When Al on Ge's site in BaGe4O9 (P321) (site 1a at 0 0 0, in the growth that favours it most) is calculated with r2SCAN with HSE06 band edges (remark: The perfect crystal gains by a distortion that a defect or a carrier set off in another calculation, so it is probably unstable at 0 K, and these numbers are for the undistorted form), the defect formation energy E^f for a mid-gap Fermi level is 0.66 eV. When Pm on the Ba site in orthorhombic barium orthosilicate (Wyckoff position 4c at (0.01, 0.25, 0.19), growth conditions giving the defect its lowest formation energy) is calculated with r2SCAN with HSE06 band edges (remark: further charges may be stable), the defect formation energy E^f for a mid-gap Fermi level is -0.76 eV. When Sc on the Mg site in magnesium nitride (Mg3N2) (Ia-3, #206) (at the defect's most favorable μ limit) is calculated with r2SCAN with HSE06 band edges (remark: further charges may be stable), the defect formation energy E^f for a mid-gap Fermi level is -0.20 eV. When Ni on Hf's site in orthorhombic-I HfO2 (Pbca) (in the growth that favours it most) is calculated with r2SCAN with HSE06 band edges (remark: further charges may be stable), the defect formation energy E^f for a mid-gap Fermi level is 0.51 eV. When the H vacancy in BaSn2O2(OH)2 (P21/m, #11) (2e site (0.7, 0.25, 0.78), in equilibrium with the decomposition products of the host) is calculated with r2SCAN+rVV10 with HSE06 band edges (remark: further charges may be stable), the defect formation energy E^f for a mid-gap Fermi level is 1.10 eV. We ran r2SCAN with HSE06 band edges on V on Hf's site in HfTiO4 (P-1) (in the growth that favours it most) (remark: further charges may be stable) and found that its defect formation energy E^f for a mid-gap Fermi level is 0.75 eV. When Nb on the Si site in silicon oxide phosphate (Si5O(PO4)6) (R-3, #148) (Wyckoff position 6c at (0, 0, 0.18), growth conditions giving the defect its lowest formation energy) is calculated with r2SCAN with HSE06 band edges, the defect formation energy E^f for a mid-gap Fermi level is 1.37 eV. When K at an interstitial site in tungstenite (tungsten disulphide) (P63/mmc, #194) (at the defect's most favorable μ limit) is calculated with r2SCAN+rVV10 with HSE06 band edges, the defect formation energy E^f for a mid-gap Fermi level is 2.50 eV. When Na on C's site in 4H-SiC (P63mc) (site 2b at 1/3 2/3 0.44, in the growth that favours it most) is calculated with r2SCAN with HSE06 band edges, the defect formation energy E^f for a mid-gap Fermi level is 8.44 eV. When Cl on the O site in Hf3O3N2 (Cm, #8) (Wyckoff position 2a at (0.91, 0, 0.82), chemical potentials most favourable to the defect) is calculated with r2SCAN with HSE06 band edges, the defect formation energy E^f for a mid-gap Fermi level is 1.34 eV. We ran r2SCAN with HSE06 band edges on Sb on the W site in tungstic oxide (WO3) (P-421m, #113) (at the defect's most favorable μ limit) (remark: The perfect crystal gains by a distortion that a defect or a carrier set off in another calculation, so it is probably unstable at 0 K, and these numbers are for the undistorted form) and found that its defect formation energy E^f for a mid-gap Fermi level is 1.56 eV. We ran r2SCAN with HSE06 band edges on a vanadium-on-Te antisite defect in BaV2TeO8 (P21/c, #14) (at the defect's most favorable μ limit) and found that its defect formation energy E^f for a mid-gap Fermi level is 0.92 eV. We ran r2SCAN with HSE06 band edges on Sc on Nb's site in ScNbO4 (Pnc2) (in the growth that favours it most) and found that its defect formation energy E^f for a mid-gap Fermi level is 0.97 eV. We ran r2SCAN with HSE06 band edges on Ti on the Sc site in cubic scandium trifluoride (at the defect's most favorable μ limit) and found that its defect formation energy E^f for a mid-gap Fermi level is -1.20 eV. We ran r2SCAN with HSE06 band edges on N on B's site in Sr2BN2F (Pnma) (in the growth that favours it most) (remark: further charges may be stable) and found that its defect formation energy E^f for a mid-gap Fermi level is 1.50 eV. When Eu on the Ba site in ordered BaZr0.5Ti0.5O3 (Fm-3m, #225) (at the defect's most favorable μ limit) is calculated with r2SCAN with HSE06 band edges, the defect formation energy E^f for a mid-gap Fermi level is 0.45 eV. When C on the O site in Zr2ON2 (P1, #1) (Wyckoff position 1a at (0.29, 0.3, 0.82), chemical potentials most favourable to the defect) is calculated with r2SCAN with HSE06 band edges (remark: further charges may be stable), the defect formation energy E^f for a mid-gap Fermi level is 3.36 eV. When Al on the Hf site in CaHfTi2O7 (P-1, #2) (2i site at (0.5, 0.76, 0.97), under the growth conditions most favorable for the defect) is calculated with r2SCAN with HSE06 band edges, the defect formation energy E^f for a mid-gap Fermi level is 1.14 eV. When Nb on Ti's site in Pb3ZrTi2O9 (Cm) (site 2a at 0.31 0 0.82, in the growth that favours it most) is calculated with r2SCAN with HSE06 band edges (remark: further charges may be stable), the defect formation energy E^f for a mid-gap Fermi level is -0.34 eV. When Cl on the O site in NiAs-type barium monoxide (P63/mmc, #194) (at the defect's most favorable μ limit) is calculated with r2SCAN with HSE06 band edges (remark: further charges may be stable), the defect formation energy E^f for a mid-gap Fermi level is -0.20 eV. When Sn on the Bi site in Bi2O2(SO4) (C2/c, #15) (at the defect's most favorable μ limit) is calculated with r2SCAN with HSE06 band edges, the defect formation energy E^f for a mid-gap Fermi level is 1.12 eV. We ran r2SCAN with HSE06 band edges on an In-on-Y antisite defect in yttrium indium oxide (YInO3) (P63cm, #185) (4b site at fractional coordinates 1/3, 2/3, 0.04, optimal growth conditions for forming this defect) and found that its defect formation energy E^f for a mid-gap Fermi level is 0.58 eV. When Ba on the Rb site in Rb2K2OI2 (I4/mmm, #139) (at the defect's most favorable μ limit) is calculated with r2SCAN+rVV10 with HSE06 band edges (remark: further charges may be stable), the defect formation energy E^f for a mid-gap Fermi level is 0.61 eV. When Si on V's site in Ca2VO4Cl (Pbcm) (in the growth that favours it most) is calculated with r2SCAN with HSE06 band edges (remark: further charges may be stable), the defect formation energy E^f for a mid-gap Fermi level is 0.08 eV. We ran r2SCAN+rVV10 with HSE06 band edges on a Sb-on-Ga antisite defect in ordered Ga0.5Al0.5Sb (P-4m2, #115) (at the defect's most favorable μ limit) and found that its defect formation energy E^f for a mid-gap Fermi level is 1.32 eV. We ran r2SCAN+rVV10 with HSE06 band edges on Se on Te's site in Ge8Te7Se (R3m) (site 3a at 0 0 0.27, in the growth that favours it most) and found that its defect formation energy E^f for a mid-gap Fermi level is 0.14 eV. When W on the Ta site in Ag2Ta4O11 (R-3c, #167) (Wyckoff site 6b, x = 0, y = 0, z = 0, at equilibrium with the host's decomposition phases) is calculated with r2SCAN with HSE06 band edges, the defect formation energy E^f for a mid-gap Fermi level is 0.75 eV. We ran r2SCAN with HSE06 band edges on H at an interstitial site in brannerite-type zinc metavanadate (at the defect's most favorable μ limit) and found that its defect formation energy E^f for a mid-gap Fermi level is -0.14 eV. We ran r2SCAN with HSE06 band edges on Gd on the Mg site in low-pressure magnesium boron nitride (2b site (0, 0, 0.25), under growth conditions most favorable to the defect) and found that its defect formation energy E^f for a mid-gap Fermi level is 0.35 eV. When N on the O site in magnesium orthosilicate (Mg2SiO4) (Cmc21, #36) (Wyckoff position 4a at (0, 0.01, 0.25), chemical potentials most favourable to the defect) is calculated with r2SCAN with HSE06 band edges (remark: further charges may be stable), the defect formation energy E^f for a mid-gap Fermi level is 1.11 eV. We ran r2SCAN with HSE06 band edges on O on the N site in ordered In0.5Al0.5N (Pmc21, #26) (Wyckoff site 2b, x = 0.5, y = 0.37, z = 0.15, at equilibrium with the host's decomposition phases) and found that its defect formation energy E^f for a mid-gap Fermi level is -0.18 eV. When Nb on the Ti site in titania(B) (C2/m, #12) (4i site at (0.1, 0, 0.21), under the growth conditions most favorable for the defect) is calculated with r2SCAN with HSE06 band edges (remark: further charges may be stable), the defect formation energy E^f for a mid-gap Fermi level is -1.38 eV.